Simulation summary

At the DFT (r2SCAN) level, ScPd4Cu [Cmmm] shows a ρλ along the worst axis of 19.6 ×10⁻¹⁶ Ω m².

At the r2SCAN+U level, FeZnSi2O6 [No. 15] shows a mh* along c of 22 mₑ.

At the r2SCAN+U+rVV10 level, CrKBr2F [No. 123] shows a net magnetic moment μ of 0.00 Bohr magnetons per atom.

At the DFT (r2SCAN) level, Al2ZnAu4Sc [No. 166] shows a real dielectric function ε1(633 nm) of -9.8 and an ε2 at 633 nm of 15.

At the DFT (r2SCAN) level, CsPtP2O8 [No. 148] shows a saturation magnetic polarisation Js of 0.063 T and a degree of spin polarisation at the Fermi energy of -50 %.

According to DFT (r2SCAN), Ga4Na [No. 139] has a C_abs/V of a small sphere in water (400–700 nm) of 9.7 μm²/μm³ and a C_abs/V of a small sphere in water (700–1350 nm) of 4.9 μm²/μm³.

At the r2SCAN+U level, InNiF6 [No. 2] shows a first-neighbor distance r(Ni–F) of 1.82 Å and a first-neighbor distance r(In–F) of 2.03 Å.

At the r2SCAN+rVV10 level, C10H6N2O4S [P-1] shows a mean Bader charge on carbon atoms of 0.31 e, a mean Bader charge on hydrogen atoms of 0.19 e, a mean Bader charge on oxygen atoms of -0.85 e, a mean Bader charge on nitrogen atoms of -0.48 e and a mean Bader charge on sulfur atoms of 0.18 e.

According to DFT (r2SCAN), Mg5Pd [P-62m] has an absorptive part of the interband relative permittivity at 3 eV of 6.5 and an absorptive part of the interband relative permittivity at 5 eV of 2.6.

At the DFT (r2SCAN) level, La2Rh2Sb [Immm] shows an absorptive part of the interband relative permittivity at 3 eV of 20 and an absorptive part of the interband relative permittivity at 5 eV of 9.3.

According to r2SCAN+SOC, C18H16N2PtS2 [No. 9] has a valence-band spin splitting of 17 meV, a spin-orbit-induced spin splitting in the conduction band of 5 meV and a k-linear conduction-band spin-splitting coefficient of 0.09 eV Å.

According to DFT (r2SCAN), In3Cu2Sr [No. 191] has an absorptive part of the interband relative permittivity at 0.5 eV of 13, an absorptive part of the interband relative permittivity at 0.75 eV of 22, an absorptive part of the interband relative permittivity at 1 eV of 45, an absorptive part of the interband relative permittivity at 1.25 eV of 46, an absorptive part of the interband relative permittivity at 1.5 eV of 27 and an absorptive part of the interband relative permittivity at 2 eV of 17.

According to DFT (r2SCAN), Zn5Cu5Y2 [No. 47] has an absorptive part of the interband relative permittivity at 3 eV of 7.1 and an absorptive part of the interband relative permittivity at 5 eV of 6.9.

According to hybrid DFT (HSE06), SnLiNaAs2 [No. 12] has a calculated band gap Eg of 0.53 eV.

At the DFT (r2SCAN) level, Rb2C2O4 [P21/c] shows a bulk modulus B of 26 GPa.

At the r2SCAN+rVV10 level, Hg3Tl6SeS2 [C2/m] shows a perceptual lightness L* of 72, a CIELAB a* (+ red, − green) of 1, a b* coordinate in CIELAB colour space of -9 and a metric chroma C*ab of 9.

According to DFT (r2SCAN), La2AsH3 [No. 12] has a bandgap (r2SCAN, SOC not included) of 1.28 eV.

According to r2SCAN+rVV10, C3H12BN [No. 160] has a valence-band separation Ev1 − Ev2 of 0.00 eV.

At the DFT (r2SCAN) level, Rh2InAs [P21/c] shows a calculated band gap Eg of 0.00 eV.

According to DFT (r2SCAN), Co2CaSiAs [No. 107] has a D(EF) of 0.48 per eV per atom.

At the r2SCAN+U level, Cu3FeP4O16 [No. 6] shows a saturation magnetic polarisation Js of 0.21 T and a degree of spin polarisation at the Fermi energy of -15 %.

At the DFT (r2SCAN) level, Zr3Gd4O12 [No. 2] shows a me* at 3° from b of 3.8 mₑ, an electron effective mass at 15° from the c axis of 11 mₑ and a mn* at 9° to the bc-plane normal of 42 mₑ.

According to DFT (r2SCAN), La5Ir2Ge [I4/mcm] has a perceptual lightness L* of 78, a CIELAB a* (+ red, − green) of -1, a b* coordinate in CIELAB colour space of 1 and a metric chroma C*ab of 1.

According to r2SCAN+U, NiV5(PO4)6 [P1] has a C45 of -5.8 GPa, a C46 of -2.9 GPa and a C56 of 9.1 GPa.

According to DFT (r2SCAN), W2V2TaSi10 [No. 139] has a bare Drude plasma energy of 3.55 eV, a smallest principal value of unscreened ħω_p of 2.01 eV, a lowest plasmon energy of 21.35 eV, a solar absorptance of an opaque sample of 53 %, a visible light transmittance of a 10 nm film of 24 % and a spectral extent of optical hyperbolicity of 0.00 eV.

According to DFT (r2SCAN), VMn2Rh [P4/mmm] (remark: metallic, and in good metals electrons carry most of the heat) has a B/G of 1.68, a longitudinal speed of sound of 5.76 km/s, a S-wave velocity VS of 3.32 km/s, an average sound speed v_avg of 3.69 km/s, a T_Debye of 458 K and a minimum lattice thermal conductivity of 1.2 W m⁻¹ K⁻¹.

According to DFT (r2SCAN), Ga3RuTm [No. 221] (remark: metallic, and in good metals electrons carry most of the heat) has an electronic heat conductivity λe at 300 K by the Wiedemann–Franz–Lorenz law of 23 W m⁻¹ K⁻¹, a B/G of 1.92, a longitudinal speed of sound of 4.76 km/s, a S-wave velocity VS of 2.64 km/s, an average sound speed v_avg of 2.94 km/s, a T_Debye of 341 K and a minimum lattice thermal conductivity of 0.85 W m⁻¹ K⁻¹.

At the r2SCAN+U level, Mn2In2O7 [Fd-3m] shows a mean atomic spin moment of manganese including its induced spin density of 3 μB.

At the DFT (r2SCAN) level, Sn3Cu2 [No. 194] shows a formation energy per atom of 0.07 eV/atom.

According to r2SCAN+rVV10, AcPb2NaSe4 [No. 139] has a calculated minimum direct band gap of 1.09 eV and a calculated Eg^SOC of 0.34 eV.

At the DFT (r2SCAN) level, HfCu [P4/nmm] shows a reflectance (λ = 450 nm) of 59 %, a reflectance (λ = 550 nm) of 53 %, a reflectance (λ = 633 nm) of 53 % and a reflectance (λ = 650 nm) of 53 %.

At the r2SCAN+rVV10 level, NbCoTe2 [No. 64] shows a magnitude of the Co spin magnetic moment with spin-orbit coupling of 1.17 μB.